DFT results

At the PBE0-D3(BJ)//ωB97X-D3(BJ) level, the gas-phase dissociation NiMe → Ni + CH3 (remark: not checked against measurements; the double hybrid and the other functionals disagree) shows a BDE at 0 K of 2.41 eV. At the ωB97M-V//ωB97X-D3(BJ) level, the reaction GeFCl₂(g) → GeCl₂(g) + F(g) (remark: not checked against measurements) shows a BDE at 0 K of 3.11 eV. At the B2GP-PLYP-D3(BJ)//ωB97X-D3(BJ) level, the gas-phase dissociation GeMeI2 → GeMeI + I (remark: not checked against measurements) shows a BDE at 0 K of 1.54 eV. At the B2GP-PLYP-D3(BJ)//ωB97X-D3(BJ) level, the gas-phase dissociation ZrCpBr → ZrCp + Br (remark: not checked against measurements; a ground state's spin is unsure) shows a BDE at 0 K of 5.15 eV. At the ωB97M-V//ωB97X-D3(BJ) level, the gas-phase dissociation CF3OH → CF2OH + F (parent molecule: trifluoromethanol) (remark: not checked against measurements) shows a BDE at 0 K of 5.50 eV. According to ωB97M-V//ωB97X-D3(BJ), the gas-phase dissociation MoOCl(OEt) → MoCl(OEt) + O (remark: not checked against measurements) has a BDE at 0 K of 6.62 eV. At the r²SCAN-D4//ωB97X-D3(BJ) level, the reaction RuO₃F(g) → RuO₂F(g) + O(g) (remark: not checked against measurements) shows a BDE at 0 K of 3.86 eV. At the PBE0-D3(BJ)//ωB97X-D3(BJ) level, the gas-phase dissociation dmp → CH2NMe2 + C2H4 (parent molecule: 3-dimethylaminopropyl radical) (remark: not checked against measurements) shows a BDE at 0 K of 0.73 eV. According to r²SCAN-D4//ωB97X-D3(BJ), the reaction CoClBr(g) → CoCl(g) + Br(g) (remark: not checked against measurements) has a BDE at 0 K of 3.79 eV. According to CCSD(T)//ωB97X-D3(BJ), the loss of CO from Rh(CO)₂ to give Rh(CO) in the gas phase (remark: not checked against measurements) has a BDE at 0 K of 1.48 eV. At the PBE0-D3(BJ)//ωB97X-D3(BJ) level, the reaction HNSi(g) → SiN(g) + H(g) (parent molecule: iminosilylene) (remark: not checked against measurements) shows a BDE at 0 K of 5.32 eV. At the CCSD(T)//ωB97X-D3(BJ) level, the gas-phase dissociation BF3(OMe2) → BF3 + Me2O (remark: not checked against measurements) shows a BDE at 0 K of 0.61 eV. At the ωB97M-V//ωB97X-D3(BJ) level, the gas-phase dissociation HfCl3(dmp) → HfCl3 + dmp (dmp: 3-dimethylaminopropyl) (remark: not checked against measurements) shows a BDE at 0 K of 4.22 eV. At the ωB97M-V//ωB97X-D3(BJ) level, the reaction CFClI(g) → CClI(g) + F(g) (remark: not checked against measurements) shows a BDE at 0 K of 4.29 eV. At the CCSD(T)//ωB97X-D3(BJ) level, the gas-phase dissociation BMe2(NSi2H6) → BMe(NSi2H6) + CH3 (remark: not checked against measurements) shows a BDE at 0 K of 4.32 eV. At the ωB97M-V//ωB97X-D3(BJ) level, the gas-phase dissociation ZnH(NEtMe) → ZnH + NEtMe (remark: not checked against measurements) shows a BDE at 0 K of 2.98 eV. At the ωB97M-V//ωB97X-D3(BJ) level, the reaction MoF₄Cl(g) → MoF₄(g) + Cl(g) (remark: not checked against measurements) shows a BDE at 0 K of 2.56 eV. At the B2GP-PLYP-D3(BJ)//ωB97X-D3(BJ) level, the gas-phase dissociation SnEt2Cl → SnEt2 + Cl (remark: not checked against measurements) shows a BDE at 0 K of 3.03 eV. According to B2GP-PLYP-D3(BJ)//ωB97X-D3(BJ), the gas-phase dissociation Sn(OH)(acac) → Sn(acac) + OH (acac: acetylacetonato) (remark: not checked against measurements) has a BDE at 0 K of 4.06 eV. At the r²SCAN-D4//ωB97X-D3(BJ) level, the gas-phase dissociation AsFBr → AsBr + F (remark: not checked against measurements) shows a BDE at 0 K of 4.35 eV. At the ωB97M-V//ωB97X-D3(BJ) level, the gas-phase dissociation SiBr2 → SiBr + Br (remark: not checked against measurements) shows a BDE at 0 K of 3.70 eV. At the r²SCAN-D4//ωB97X-D3(BJ) level, the reaction WF₅(NCO)(g) → WF₄(NCO)(g) + F(g) (remark: not checked against measurements) shows a BDE at 0 K of 5.22 eV. At the r²SCAN-D4//ωB97X-D3(BJ) level, the gas-phase dissociation AlH(NHMe) → AlH + NHMe (remark: not checked against measurements) shows a BDE at 0 K of 2.90 eV. At the CCSD(T)//ωB97X-D3(BJ) level, the reaction CHF₃(g) → CF₃(g) + H(g) (remark: not checked against measurements) shows a BDE at 0 K of 4.54 eV.